Q: What does RPBE on r2SCAN geometries give for Ru migration by the vacancy mechanism in IrAl in Pm-3m (on Ir's site, paired with a vacancy of Ir) (remark: not checked against measurements; an upper bound; activation energies built on it missed their lab check)?
A: The migration energy for three-dimensional diffusion is 4.76 eV and the peak energy of the highest impurity–vacancy exchange step, measured from the most strongly bound impurity–vacancy pair is 4.76 eV.

Task: estimate the DFT (PBEsol) result for diffusion of the interstitial H along the Σ11 (113)[1-10] symmetric tilt grain boundary in fluorite CoSi2 (remark: not checked against measurements).
Answer: migration barrier along [1-10] 0.74 eV, migration barrier along [33-2] 0.89 eV, migration barrier along the easiest direction, referenced to bulk 0.44 eV and migration barrier in the easiest direction minus the bulk's, plus the segregation energy -0.02 eV

Task: estimate the RPBE result for diffusion of the pair of substitutional S and a vacancy on Si sites along the coincidence interface of C54 TiSi2(001) with Si-terminated 3C-SiC(111) (matched at 3:7 surface cells, rotated by 10.7°, SiC strained by 1.6% and 1%, with a the shortest axis and c the longest) (remark: the same calculation in r2SCAN missed its lab check; an idealized interface).
Answer: migration barrier along [110] 2.22 eV, in-plane diffusion barrier normal to [110] 2.22 eV, migration barrier along the easiest direction, referenced to bulk 1.34 eV and migration barrier in the easiest direction minus the bulk's, plus the segregation energy -0.93 eV

Task: estimate the optB86b-vdW on r2SCAN geometries result for migration of the palladium interstitial in titanium silicide (TiSi) in Pnma (axes b < c < a) (remark: not checked against measurements).
Answer: migration energy along [010] 1.49 eV, migration energy for three-dimensional diffusion 1.74 eV and highest saddle-point energy along the Pd diffusion path relative to bulk Pd 4.54 eV

Task: estimate the optB86b-vdW on r2SCAN geometries result for migration of the indium interstitial in molybdenum phosphide (MoP) in P-6m2 (remark: not checked against measurements).
Answer: in-plane migration barrier, (001) plane 2.21 eV, migration energy for three-dimensional diffusion 2.73 eV, highest saddle-point energy along the In diffusion path relative to bulk In 9.86 eV, true interstitial energy above the ground-state configuration on a host lattice site 2.11 eV and Em for the direct interstitial mechanism, solute never residing on a host site 0.61 eV

Task: estimate the DFT (PBEsol) result for diffusion of the pair of substitutional In and a vacancy on Ni sites along the Σ3 (112)[1-10] symmetric tilt grain boundary in CsCl-type NiAl (remark: not checked against measurements; a path might leave an antisite behind; a lower path may exist).
Answer: migration barrier along [1-10] 2.54 eV, migration barrier along [11-1] 3.25 eV, migration barrier along the easiest direction, referenced to bulk -0.07 eV and migration barrier in the easiest direction minus the bulk's, plus the segregation energy -1.21 eV

Q: What does RPBE on r2SCAN geometries give for vacancy-mediated osmium diffusion in nickel silicide (NiSi2) in Fm-3m (on Ni's site, paired with a vacancy of Ni) (remark: not checked against measurements; activation energies built on it missed their lab check)?
A: The migration energy for three-dimensional diffusion is 3.95 eV and the peak energy of the highest impurity–vacancy exchange step, measured from the most strongly bound impurity–vacancy pair is 3.95 eV.

Task: estimate the DFT (PBEsol) result for carbon-vacancy-assisted migration of carbon-site boron in cubic TaC (path: the lowest for long-range travel) (remark: not checked against measurements).
Answer: migration barrier 4.09 eV

Q: What does PBEsol on r2SCAN geometries give for vacancy-mediated iron diffusion in W in Pm-3n (on W's site, paired with a vacancy of W) (remark: not checked against measurements)?
A: The migration energy for three-dimensional diffusion is 2.83 eV, the peak energy of the highest impurity–vacancy exchange step, measured from the most strongly bound impurity–vacancy pair is 2.48 eV and the Eb(solute–vacancy), with Eb > 0 for attraction is 0.02 eV.

Q: What does RPBE on r2SCAN geometries give for Ti migration by the vacancy mechanism in ZrB2 in P6/mmm (on Zr's site, paired with a vacancy of Zr) (remark: not checked against measurements; activation energies built on it missed their lab check)?
A: The in-plane migration barrier, (001) plane is 5.66 eV, the Em (3D), upper bound is 7.88 eV and the peak energy of the highest impurity–vacancy exchange step, measured from the most strongly bound impurity–vacancy pair is 5.13 eV.

Q: What does RPBE give for interstitial rhenium in intermetallic Al6Re in Cmcm (remark: the same calculation in r2SCAN missed its lab check on diffusion in compounds; a lower path may exist)?
A: The activation energy for migration along [100] is 1.22 eV, the activation energy for diffusion along a (formation + migration), stoichiometric crystal at 300 °C is 3.89 eV, the migration energy along the b axis is 1.38 eV, the activation energy for diffusion along b (formation + migration), stoichiometric crystal at 300 °C is 4.05 eV, the migration energy Em (∥ c) is 1.72 eV and the Ea of diffusion along [001], formation energy included, stoichiometric material at 300 °C is 4.39 eV.

Q: What does optB86b-vdW on r2SCAN geometries give for vacancy-mediated niobium diffusion in intermetallic Mo3Al in Pm-3n (on Mo's site, paired with a vacancy of Mo) (remark: not checked against measurements; an upper bound; activation energies built on it missed their lab check)?
A: The migration energy for three-dimensional diffusion is 3.46 eV and the peak energy of the highest impurity–vacancy exchange step, measured from the most strongly bound impurity–vacancy pair is 3.34 eV.